At the r2SCAN level, an O atom (bonded to 1 In and 2 Ga; 2.58 Å from the defect) at an O vacancy (charge 0; the missing O was bonded to 2 In and 2 Ga; nearest metals Ga at 1.0 Å, Ga at 2.2 Å, In at 2.2 Å, In at 2.8 Å and Ga at 3.2 Å) in In-Ga-O in the amorphous phase (In:Ga at. ratio 1:5) (remark: not checked against measurements; a learned potential made the glass; with the core hole its sign may differ) shows an initial-state oxygen 1s core-electron binding energy minus its mean value in the film without defects of 0.46 eV and an O 1s binding energy shift in the initial-state approximation, relative to the same atom without the defect of 0.30 eV.